First-principles data

CaGeO₃ (space group No. 148), (11-20) slab, 5.2 Å thick film by DFT-PBEsol => E_surf 0.8 J m⁻²
Hf2Zr2Nb3N7 (space group C2/m) by r2SCAN+SOC => near-Fermi-level density of states (DOS, window half-width ≈ 0.4 eV) 0.349 states/eV per atom
intermetallic Y₂Ag₂Mg₃ (space group No. 12) by DFT (r2SCAN) => heat of formation -0.2 eV atom⁻¹
orthorhombic YInO₃, (001) slab, 8.2 Å thick film by HISS => VBM depth below vacuum 7.3 eV